| Compound | Space group | Case | Functional | Remark | Result |
|---|---|---|---|---|---|
| gaseous CrOF⁺ | - | triplet, cation of: fluorooxochromium | ωB97X-D3(BJ) | - | ZPVE 0.138 eV |
| bare Cu(111) | - | reaction [CH3S]* + Ru(EtCp)2 → EtCp* + [CH3S]Ru(EtCp) (Ru(EtCp)2 = bis(ethylcyclopentadienyl)ruthenium) at a full inhibitor layer of methanethiol (bound by MeSH → CH3S* + ½ H2; 6.1 per nm²), less one molecule per cell,, 1.48 nm² cell | r2SCAN+rVV10 | not checked against measurements; a lower path may exist; from a constrained structure, not a true saddle; the products lie above the transition state | transition-state energy referenced to the reactants at infinite separation 2.18 eV |
| NiSi (nickel silicide) | Pnma | phosphorus at an interstitial site (P$_\text{i}$), most stable site, P takes a site of Ni and pushes that atom out, P next to 3 Ni and 4 Si, host Ni displaced off the lattice sites | r2SCAN | - | lowest of the three local vibrational mode energies of P (host atoms fixed) 30 meV; second-lowest of the three local vibrational mode energies of P (host atoms fixed) 46 meV; highest vibrational mode energy ħω of P (host atoms fixed) 52 meV |
| the reaction SiClCH3* → SiCH3* + Cl* on Co(0001) | - | - | r2SCAN+rVV10//rev-vdW-DF2 | not checked against measurements | energy change of the surface reaction, each species adsorbed on its own -0.54 eV |
| Li$_3$Pb intermetallic | Fm$\bar{3}$m | r2SCAN structure | PBEsol | - | ρ₀λ product (constant mean free path approximation) 12.8 ×10⁻¹⁶ Ω m² |
| Rh$_2$Si (rhodium silicide) | Pnma | substitutional Si on the Rh sublattice paired with a single Rh vacancy | r2SCAN + transition-state theory with r2SCAN vibrations | this method missed its lab check on diffusion in compounds | log10(D$_{defect}$,c / cm² s⁻¹) at 300 °C -12.0 |
| gas-phase reaction ZrF3 → ZrF2 + F | - | - | a collision-limit estimate on r2SCAN-D4//PBE0-D3(BJ) | not checked against measurements; a ground state's spin is unsure | common logarithm of an upper bound on the high-pressure-limit rate constant in s⁻¹ at 200 °C -56.8; common logarithm of an upper bound on the high-pressure-limit rate constant in s⁻¹ at 300 °C -43.9; common logarithm of an upper bound on the high-pressure-limit rate constant in s⁻¹ at 400 °C -34.9 |
| electron-induced loss of a singly charged oxygen cation from gas-phase IrOCl₄ leaving neutral IrCl₄ and 2 free electrons | - | - | PBE0-D3(BJ)//ωB97X-D3(BJ) | not checked against measurements | 0 K thermochemical limit for the reaction 16.75 eV |